transition-state theory on ωB97M-V//r²SCAN+rVV10 predicts that the reaction WOCl4 → WOCl3* + Cl* (with one of the surface's O pulled off it and onto the W in the product's settled form) on amorphous Al2O3 with 7.2 OH per nm² (1.11 nm² cell, gas at 10 Pa) (remark: r2SCAN+rVV10 missed its lab check on sticking probabilities; a higher saddle may lie on the way; includes a surface proton's move; one patch of a glass that a learned potential made; other bonds change too; the slab has a lower form; with estimated vibrations) has a base-10 logarithm of the unimolecular rate constant from the adsorbed state in s⁻¹ at 250 °C of 6.3.
transition-state theory on rev-vdW-DF2//r²SCAN+rVV10 predicts that the ligand transfer F* + Si(CH3)4 → CH3* + SiF(CH3)3, which hands CH3 to a top Hf atom (originally bonded to 6 F) on amorphous-state HfF4 (1.39 nm² cell) (remark: r2SCAN+rVV10 missed its lab check on barriers; one site of one small amorphous model; the barrier may be largely the molecule's release from another site) has a log10(k/s⁻¹) from the adsorbed state at 150 °C of -4.3, a log10(k/s⁻¹) from the adsorbed state at 250 °C of -1.3 and a log10(k/s⁻¹) from the adsorbed state at 350 °C of 0.7.
r²SCAN on r²SCAN+rVV10 geometries predicts that a Mo atom (bonded to 5 Cl, and to 2 Mo of the surface) of intact adsorbed MoCl5 on uncovered (110) face of molybdenum (coverage 0.89 per nm²) (remark: may be in another magnetic state; at best metastable, as a reacted form is lower) has a Mo Bader charge (ground state) of 1.13 e, a Bader charge of Mo with the core hole (hole charge included) of 0.75 e and an adsorbate Bader electron gain in the core-hole state (overstates charge transfer) of 1.20.
PW6B95-D3(BJ)//ωB97X-D3(BJ) gives WCl6 + HCOOH → W(HCOO)Cl5 + HCl (gas-phase protonolysis) (remark: the same calculation in ωB97M-V missed its lab check on activation energies; part of the path wasn't followed, so the barrier may be higher) a ΔH‡ (298 K, singlet path, vs. separated reactants) of 89.5 kJ/mol.
scalar-relativistic r²SCAN gives an isolated pair of neutral Li and Si atoms (lowest electronic state found) a HOMO energy at 0.05 Å of -8.18 eV, a HOMO energy at 0.07 Å of -7.92 eV, a HOMO energy at 0.1 Å of -7.64 eV, a HOMO energy at 0.125 Å of -7.52 eV, a HOMO energy at 0.15 Å of -7.46 eV and a HOMO energy at 0.2 Å of -7.41 eV.
ωB97M-V//ωB97X-D3(BJ) gives the gas-phase dissociative ionization e⁻ + InMe3 → InMe2⁺ + CH3 + 2 e⁻ (remark: not checked against measurements) a thermochemical reaction threshold ΔE(0 K) of 8.55 eV.
HSE06 on r²SCAN geometries predicts that an O atom (bonded to 2 Ga and 1 Zn at 1.87 to 1.94 Å) in a-InGaZnO4 (low density, 5.53 g/cc) (defect-free, quenched sample 4) (remark: such values missed their lab check; a learned potential made the glass) has a ¹⁷O quadrupole coupling constant (C_Q) of 5.54 MHz.
r²SCAN molecular dynamics gives one impact of a neutral 25 eV Ar atom on Cl-Si(100)(2×1) with one Si-Cl bond on each dimer atom (incident along the normal, aimed at a point 0.1 Å from the highest Si atom, on a line that passes 0.75 Å from Cl 1.9 Å above the top and 0.10 Å from Si at the top, slab at 0 K, depths below the host's highest atom, negative above it) (remark: one trajectory, not a mean) a potential energy gain after 41.7 fs of 2.87 eV, a potential energy gain after 59.5 fs of 6.86 eV, a potential energy gain after 137.3 fs of 18.60 eV, a potential energy gain after 179.3 fs of 15.48 eV, a potential energy gain after 221.3 fs of 12.33 eV and a potential energy gain after 305.3 fs of 12.67 eV.
CCSD(T)//ωB97X-D3(BJ) predicts that the process LuCl3(g) + e⁻ → LuCl2(g) + Cl⁺(g) + 2e⁻ (remark: not checked against measurements) has a thermochemical reaction threshold ΔE(0 K) of 18.06 eV.
scalar-relativistic CCSD(T) predicts that an isolated pair of neutral H and Xe atoms (lowest electronic state found, relative to the separate atoms) (remark: not checked against measurements) has a pair interaction energy at an interatomic distance of 2 Å of 0.632 eV, a pair interaction energy at an interatomic distance of 2.2 Å of 0.363 eV, a pair interaction energy at an interatomic distance of 2.4 Å of 0.204 eV, a pair interaction energy at an interatomic distance of 2.6 Å of 0.109 eV and a pair interaction energy at an interatomic distance of 2.8 Å of 0.053 eV.
CCSD(T)//PBE0-D3(BJ) gives the gas-phase reaction Al(CH3CH(CH2)CH3)Cl2 → AlHCl2 + CH3C(CH2)CH3 (remark: the same calculation in ωB97M-V missed its lab check on main-group barriers) an enthalpy of activation at 298 K for a single step of 123.6 kJ/mol.
HSE06 on r²SCAN geometries predicts that an O atom (bonded to 3 In and 1 Ga; 3.62 Å from the defect) at interstitial H (charge -1; as a hydroxyl; nearest metals In at 2.5 Å, Zn at 2.7 Å, In at 2.7 Å, In at 2.8 Å and Zn at 3.1 Å) in amorphous mixed oxide of indium, gallium and zinc in the atomic proportions 3:1:1 (remark: such values missed their lab check; a learned potential made the glass; it may ionize in a larger cell; metals trap two of the electrons, and in HSE06 such forms are almost never as stable as charge +1) has a ¹⁷O quadrupole coupling constant (C_Q) of -3.73 MHz.
ωB97M-V//ωB97X-D3(BJ) predicts that the gas-phase dissociative electron attachment e⁻ + PHMe → PH⁻ + CH3 (remark: not checked against measurements) has a thermochemical reaction threshold ΔE(0 K) of 1.90 eV.
LDA predicts that wurtzite ZnO containing 50 at.% magnesium relative to total cations ((0001) film at +2% biaxial strain, one quasi-random Zn24Mg24O48 cell) (remark: not checked against measurements) has a lattice parameter a of 3.280 Å and a c of 4.953 Å.
r²SCAN on r²SCAN+rVV10 geometries predicts that a free-standing (100) film of 7 cation layers cut from rock salt (Fm-3m) MgO (3×3 cell, bare, doped with 1 Ca for Mg per 79 Å² cell, dopants in the outermost cation layer) (remark: the same calculation in r2SCAN+rVV10 missed its lab check) has a segregation energy from the film's middle (negative if favorable) of -1.123 eV per Ca.
LDA gives layered hexagonal (held flat) GaN with compensating vacancies on 2.08% of the cation sites and compensating vacancies on 2.08% of the N sites (stress-free, Ga47N47 cell) (remark: not checked against measurements) an energy relative to the wurtzite phase of 414.0 meV per formula unit.
transition-state theory with Eckart tunneling on r²SCAN-D4//ωB97X-D3(BJ) predicts that the gas-phase reaction MoOF4 + Si(NH2)(OSiH3)3 → MoO(NH2)F3 + SiF(OSiH3)3 (second reactant: a molecular model of an amino group on oxide; surface modeled: silicon oxynitride) (remark: not checked against measurements; overstated, as the saddle lies below the reactants) has a log10 rate constant (cm3 molecule-1 s-1, 100 °C, high-P limit) of -16.7, a log10 rate constant (cm3 molecule-1 s-1, 200 °C, high-P limit) of -16.8, a log10 rate constant (cm3 molecule-1 s-1, 300 °C, high-P limit) of -16.9 and a log10 rate constant (cm3 molecule-1 s-1, 400 °C, high-P limit) of -16.9.
ωB97X-D3(BJ) predicts that gaseous Te(OH) (name: hydroxotellurium) has a net Hirshfeld charge on the Te atom of 0.12 e, a hydroxo ligand Hirshfeld charge q(OH) of -0.12 e, a Te Hirshfeld spin population of 0.88 and a Hirshfeld Nα − Nβ for the hydroxo ligand of 0.12.
ωB97M-V//ωB97X-D3(BJ) gives gaseous BMe(PH3) (name: methyl(phosphine)boron) (remark: not checked against measurements; a ground state's spin is unsure; a structure keeps a stray imaginary mode) an adiabatic ionisation energy to the rearranged cation of 5.65 eV.
a mean-field microkinetic model on r²SCAN+rVV10//rev-vdW-DF2 (worse than guessing on published processes) predicts that thermal ALD of RhSi on Si-terminated MnP-type RhSi(011) (axes b < a < c) from Rh(acac)3, then SiH4 (doses: 10 Pa for 2 s then 100 Pa for 10 s, with 5 s purges, acac: acetylacetonate) (remark: this model missed its lab check; growth from the precursor alone may be false; the model has no sink for the precursor's carbon, so any that stays limits growth; self-limited growth, with solid SiO2 favoured) has a net per-cycle Rh growth at 400 °C of 0.47 atoms/nm² and a net per-cycle Si growth at 400 °C of 0.63 atoms/nm².
HSE06-D3//r²SCAN+rVV10 predicts that the SF6 + bare rutile TiO2(110) system (coverage 0.87 per nm², intact) (remark: not checked against measurements; depends on the slab's thickness) has an adsorption energy E_ads (negative = exothermic) of -0.44 eV.
r²SCAN+rVV10 gives the etch step Cl2(g) → 2 Cl (each on 1 Ir) (Cl2 breaking its Cl-Cl bond) on clean IrO2(110) slab (1.20 nm² cell) (remark: the saddle may be that of another motion) a ZPE correction to the activation energy from the adsorbed state of 0.00 eV and a ZPE correction to the transition-state energy (vs. separated reactants) of 0.03 eV.
r²SCAN+rVV10 predicts that a surface W atom (bonded to 10 W, and to C and Ru of the adsorbate; 0.1 Å above the adsorbate-free surface's top heavy atom) beside intact adsorbed Ru(EtCp)2 on uncovered (110) face of tungsten (coverage 0.88 per nm²) (remark: partly dissociated, with a bond stretched by over 18%) has a shortest W–W bond length of 2.67 Å, a d_max(W–W) of 3.34 Å, a W–C bond length to the adsorbate of 2.40 Å and a W–Ru bond length to the adsorbate of 2.69 Å.
HISS gives a V_O–2H complex near the a-Al2O3/bixbyite In2O3(001) interface (2.4 Å into the bixbyite In2O3 from interface 1) (remark: one site in one model; the passivant doesn't stay bonded at the defect; a nearby site is lower; a lower state of another sort isn't counted; its depth differs with its charge; not checked against measurements) a binding energy (positive if bound) relative to 2 free H atoms (Fermi level at the VBM of bixbyite In2O3) of 10.55 eV and a binding energy (positive if bound) relative to 2 free H atoms (Fermi level at mid-gap of bixbyite In2O3) of 7.00 eV.
r²SCAN-D4//ωB97X-D3(BJ) predicts that the gas-phase dissociative ionization e⁻ + BH2Ph → BH2⁺ + Ph + 2 e⁻ (remark: not checked against measurements) has a thermochemical reaction threshold ΔE(0 K) of 13.36 eV.
HSE06-D3(BJ)//r²SCAN+rVV10 gives the etch step *Al + *NH2 + HF(g) + HF(g) → *Al-F + HF(g) + NH3(g) (HF turning NH2 into NH3, with a second HF as the proton's relay) on NH2- and H-covered (10-10) face of AlN (one NH2 on each topmost aluminum, one H on each topmost nitrogen) (0.93 nm² cell) (remark: not checked against measurements) an overall reaction energy (isolated reactants to isolated products) of -1.32 eV, an E(adsorbed products) − E(separated reactants) of -1.33 eV and an energy change on desorption of both gaseous product molecules of 0.01 eV.
r²SCAN molecular dynamics predicts that the recoil ejection of F from the surface of Si0.5Ge0.5(100)-(2×1), with one H on each dimer atom, then modified (H replaced by F: 1.6 per nm²) (kick along the outward normal to the F atom, which has 1 F-Si bond to the surface and is outermost, 1.22 nm² cell at 0 K, one trajectory after a recoil of 6.783 eV) has a force pulling the F atom back toward the surface at 6.78 fs of 3.88 eV/Å, a force pulling the F atom back toward the surface at 14.9 fs of 2.91 eV/Å, a force pulling the F atom back toward the surface at 23.9 fs of 2.16 eV/Å, a force pulling the F atom back toward the surface at 35.9 fs of 1.10 eV/Å, a force pulling the F atom back toward the surface at 49.4 fs of 0.45 eV/Å and a force pulling the F atom back toward the surface at 65.9 fs of 0.31 eV/Å.
r²SCAN with semicore states gives an O atom (bonded to 2 In and 1 Ga at 1.84 to 2.16 Å) in amorphous mixed oxide of indium, gallium and zinc in the atomic proportions 2:1:1 (defect-free, quenched sample 2) (remark: such values missed their lab check; a learned potential made the glass) a ¹⁷O quadrupole coupling constant (C_Q) of 5.13 MHz.
r²SCAN-D4//ωB97X-D3(BJ) gives the gas-phase dissociative ionization e⁻ + SbCl2(NMe2) → SbCl(NMe2)⁺ + Cl + 2 e⁻ (remark: not checked against measurements) a thermochemical reaction threshold ΔE(0 K) of 10.27 eV.
LC-ωPBE-D3(BJ)/SMD//B3LYP-D4 gives the aqueous cleavage of the In-O bond of In(OH)2(H2O)-OSi(OH)3 (a cluster model of a silicate of In) by water (3 further explicit waters, in pure water, hydrolysis) (remark: this method missed its lab check; includes the metal's uptake of water; the metal may hold too few waters; forms with a further bridge, which can be much lower, were left out) a ΔG of the reactant complex vs. separated reactants (25 °C) of -23.0 kJ/mol, an activation free energy ΔG‡ for breaking the In-O bond at 25 °C (referenced to infinitely separated reactants) of 7.7 kJ/mol and a relative free energy of the product complex (PC) at 25 °C, with the sum of the isolated reactants set to zero of -10.7 kJ/mol.
r²SCAN+rVV10 predicts that a 5-atom W cluster on monolayer h-BN (lowest form found, unreacted with the surface) (remark: this method missed its lab check) has an energy released per atom when isolated adatoms aggregate into the cluster (positive if exothermic) of 3.86 eV, an E_(N−1) + E1 − EN (adsorbed clusters and isolated adatom) of 5.89 eV, an energy per metal atom referenced to the bulk phase of the metal of 4.15 eV, a mean adsorption energy per atom relative to free atoms (positive = exothermic) of 4.20 eV and a binding energy relative to separate adsorbed clusters of 3 and 2 atoms (positive if bound) of 6.59 eV.
LAK on r²SCAN geometries gives a Zn atom (bonded to 4 O; 3.41 Å from the defect) at an O vacancy holding one H (charge +1; as H on metal; the missing O was bonded to 2 In and 2 Zn; nearest metals Zn at 1.9 Å, In at 2.1 Å, In at 2.9 Å, Zn at 3.1 Å and Ga at 3.1 Å) in amorphous In-Ga-Zn oxide (In:Ga:Zn = 3:1:2) (remark: such values missed their lab check; a learned potential made the glass) a ⁶⁷Zn quadrupole coupling constant (C_Q) of 17.0 MHz.